Task: estimate the r2SCAN+rVV10 result for a self-supporting (110)-cut sheet of tetragonal anatase (I41/amd) TiO<sub>2</sub> made up of 12 layers of cations (HF adsorbed on both faces, 1 per 25 Å² on each) (remark: not checked against measurements).
Answer: surface stress along the 5.34 Å cell edge (tensile positive) -0.94 N/m, surface stress perpendicular to the 5.34 Å cell edge (tensile positive) -0.46 N/m and magnitude of the shear component of the surface stress along the 5.34 Å axis 1.30 N/m